Calculated properties

1. MgZr$_2$Co$_3$ in P4/mmm: DFT-r2SCAN mean Bader basin volume (Mg) 5.8 Å³, mean Bader basin volume (Zr) 14.3 Å³, mean Bader basin volume (Co) 20.3 Å³
2. RbCd$_4$As$_2$P in R$\bar{3}$m: r²SCAN+rVV10 mean Bader basin volume (Rb) 28.1 Å³, mean Bader basin volume (Cd) 22.2 Å³, mean Bader basin volume (As) 32.6 Å³, mean Bader basin volume (P) 26.4 Å³
3. La3Zn11 in Immm: DFT-r2SCAN mean Bader basin volume (La) 22.5 Å³, mean Bader basin volume (Zn) 18.4 Å³
4. W$_3$Mn$_{20}$C$_6$ in R$\bar{3}$m: DFT-r2SCAN mean Bader basin volume (W) 16.4 Å³, mean Bader basin volume (Mn) 10.3 Å³, mean Bader basin volume (C) 9.7 Å³